[r2SCAN+rVV10] AbC CaB-stacked SnSSe on SnSe2, with SnSSe ordered S-Sn-Se from the bottom, sites labeled bottom to top, uppercase for anions and lowercase for cations, strained to the same lattice parameter (remark: not checked against measurements): E − E(AbC AbC) = 84.22 meV per unit cell, van der Waals gap (distance between facing atomic planes) = 3.816 Å, potential step ΔV (upper minus lower vacuum) = 312.2 mV